When Np (P4/nmm) (ε_biax = +2.4% in the (001) plane) is calculated with r²SCAN, the average DOS within approximately ±0.2 eV of the Fermi level is 2.267 states/eV per atom, the ⟨v_F⟩ is 1.988 10⁵ m/s, the E_strain is 33.85 meV atom⁻¹ and the average in-plane normal stress (+ tensile, − compressive) is 11.14 GPa.
We ran DFT-LDA on D023 InPd3 (+1% strain applied along the [001] axis) (remark: doubtful: the average over energy may be far from the value at the Fermi level itself, and can even change the other way) and found that its average DOS within approximately ±0.2 eV of the Fermi level is 0.513 states/eV per atom.
When AlZn4Ca2Si3 (C222) is calculated with HSE (remark: doubtful), the average DOS within approximately ±0.2 eV of the Fermi level is 0.176 states/eV per atom.
When Sn2TaSSe5 (P3m1) (ε_biax = -0.75% in the (0001) plane) is calculated with TASK, the average DOS within approximately ±0.2 eV of the Fermi level is 0.244 states/eV per atom.
When TaCo2 (Cmcm) is calculated with r²SCAN, the average DOS within approximately ±0.2 eV of the Fermi level is 0.895 states/eV per atom.
When GaPdHf (P-62m) is calculated with OFR2 (remark: doubtful), the average DOS within approximately ±0.2 eV of the Fermi level is 0.329 states/eV per atom.
When AlIr4Ti5 (P4/mmm) is calculated with DFT-LDA, the average DOS within approximately ±0.2 eV of the Fermi level is 1.081 states/eV per atom, the single-crystal elastic constant C11 is 148.9 GPa, the single-crystal elastic constant C12 is 312.0 GPa, the single-crystal elastic constant C13 is 178.8 GPa, the single-crystal elastic constant C33 is 302.7 GPa and the single-crystal elastic constant C44 is 82.77 GPa.
We ran HSE on Ti4O5 (I4/m) and found that its average DOS within approximately ±0.2 eV of the Fermi level is 0.278 states/eV per atom.
We ran vdW-DF3-opt2 on WK2Cl4I2 (I4/mmm) and found that its average DOS within approximately ±0.2 eV of the Fermi level is 1.084 states/eV per atom.
When Sm3LaN4 (Pm-3m) (-3.6% strain applied along the [110] axis) is calculated with GGA-PBEsol (remark: doubtful: the average over energy may be far from the value at the Fermi level itself, and can even change the other way), the average DOS within approximately ±0.2 eV of the Fermi level is 2.460 states/eV per atom.
When HfNi2Al5 (I4/mmm) (-4.5% biaxial strain in the (001) plane) is calculated with AM05, the average DOS within approximately ±0.2 eV of the Fermi level is 0.267 states/eV per atom and the E_strain is 51.08 meV atom⁻¹.
We ran GGA-PBEsol on Ga3CuNiPdY3 (P-6) and found that its average DOS within approximately ±0.2 eV of the Fermi level is 0.744 states/eV per atom.